At the harmonic transition-state theory on RPBE//rev-vdW-DF2 level, the reaction Mo(PhEt)2* → Mo(PhEt)* + PhEt* on Mo(110) precovered with 4.6 H per nm² (1.75 nm² cell, PhEt: ethylbenzene) (remark: the path may rise further; only an estimate, as no saddle converged; may be too fast, as any rise to the separated fragments isn't counted; the reactant is unbound in this method, so this means little) shows a log10(k$_1$/s⁻¹), forward step, T = 200 °C of 1.8, a log10(k$_1$/s⁻¹), forward step, T = 300 °C of 3.6 and a log10(k$_1$/s⁻¹), forward step, T = 400 °C of 4.8.
At the harmonic transition-state theory on rev-vdW-DF2 level, decomposition of adsorbed CH$_3$C(C)CC(CH)CH$_3$ to adsorbed CH$_3$C(C)CH and adsorbed CH$_3$CC on the Ru(10-11) surface (remark: this method missed its lab check on barriers) shows a log10(k$_1$/s⁻¹), forward step, T = 200 °C of 5.6, a log10(k$_1$/s⁻¹), forward step, T = 300 °C of 7.0, a log10(k$_1$/s⁻¹), forward step, T = 400 °C of 7.9 and a log10 of the backward rate constant in site⁻¹ s⁻¹ at 300 °C and unit coverages of 0.7.
According to harmonic transition-state theory on RPBE//rev-vdW-DF2, the reaction Mo(PF3)2* → Mo(PF3)* + PF3* on Si-terminated hexagonal MoSi2(10-11) (remark: only an estimate, as no saddle converged) has a log10(k$_1$/s⁻¹), forward step, T = 200 °C of -0.8, a log10(k$_1$/s⁻¹), forward step, T = 300 °C of 1.7, a log10(k$_1$/s⁻¹), forward step, T = 400 °C of 3.5 and a log10 of the backward rate constant in site⁻¹ s⁻¹ at 300 °C and unit coverages of 6.3.
According to harmonic transition-state theory on r2SCAN+rVV10//rev-vdW-DF2, the bond scission of adsorbed SiHCl$_2$ that gives SiHCl* and Cl* on rhodium (111) (remark: the same calculation in rev-vdW-DF2 missed its lab check on barriers; the slab's lower magnetic state isn't used) has a log10(k$_1$/s⁻¹), forward step, T = 200 °C of 12.2, a log10(k$_1$/s⁻¹), forward step, T = 300 °C of 12.2, a log10(k$_1$/s⁻¹), forward step, T = 400 °C of 12.3 and a log10 of the backward rate constant in site⁻¹ s⁻¹ at 300 °C and unit coverages of 5.8.
According to harmonic transition-state theory on rev-vdW-DF2, the bond scission of adsorbed CH$_3$CH that gives CH$_3$* and CH* on Si-terminated C54-type TiSi$_2$(111) (remark: this method missed its lab check on barriers) has a log10(k$_1$/s⁻¹), forward step, T = 200 °C of -4.0, a log10(k$_1$/s⁻¹), forward step, T = 300 °C of -1.0, a log10(k$_1$/s⁻¹), forward step, T = 400 °C of 1.2 and a log10 of the backward rate constant in site⁻¹ s⁻¹ at 300 °C and unit coverages of -2.9.
At the harmonic transition-state theory on rev-vdW-DF2 level, AlH$_2$Cl* → AlHCl* + H* on the Al-terminated RuAl(100) surface (remark: this method missed its lab check on barriers) shows a log10(k$_1$/s⁻¹), forward step, T = 200 °C of 3.6, a log10(k$_1$/s⁻¹), forward step, T = 300 °C of 5.3, a log10(k$_1$/s⁻¹), forward step, T = 400 °C of 6.5, a log10 of the backward rate constant in site⁻¹ s⁻¹ at 300 °C and unit coverages of 9.5 and a log10 of the reactive uptake coefficient per gas-surface collision at T = 300 °C of 0.0.
At the harmonic transition-state theory on optB88-vdW//rev-vdW-DF2 level, BHN(C(CH$_3$)(NCH$_3$))(CH$_3$)* → Me-amd* + BH* on the Ir(111) surface (Me-amd: N,N'-dimethylacetamidinate) (remark: the same calculation in rev-vdW-DF2 missed its lab check on barriers) shows a log10(k$_1$/s⁻¹), forward step, T = 200 °C of 9.5, a log10(k$_1$/s⁻¹), forward step, T = 300 °C of 10.4, a log10(k$_1$/s⁻¹), forward step, T = 400 °C of 11.1 and a log10 of the backward rate constant in site⁻¹ s⁻¹ at 300 °C and unit coverages of 8.4.